| Formula | Case | Functional | Remark | Result |
|---|---|---|---|---|
| bare Cu(111) slab | reaction RuO4 → RuO3* + O* at a full inhibitor layer of hexafluoroacetylacetone (enol) (bound by Hhfac → C5HO2F6* + ½ H2; 2.7 per nm²), surface cell area 1.48 nm² | r2SCAN+rVV10 | an unconfirmed saddle; the inhibitors move aside, over an unknown barrier | reacting Ru–O bond distance at the saddle point 2.50 Å; reacting Ru–Cu bond distance at the saddle point 2.92 Å; reacting O–Cu bond distance at the saddle point 1.91 Å |
| β-Si3N4(0001) with 6.0 OH and 6.0 NH per nm² | reaction Ru(tmm)(CO)3 → Ru(tmm)(CO)2* + CO (Ru(tmm)(CO)3 = tricarbonyl(trimethylenemethane)ruthenium) at a full inhibitor layer of (dimethylamino)trimethylsilane (bound by SiMe3(NMe2) + H* → SiC3H9* + C2H7N; 2.0 per nm²), 1.50 nm² cell | r2SCAN+rVV10 | an unconfirmed saddle; the slab has a lower form | reacting Ru–O bond distance at the saddle point 2.75 Å; reacting Ru–C bond distance at the saddle point 3.30 Å |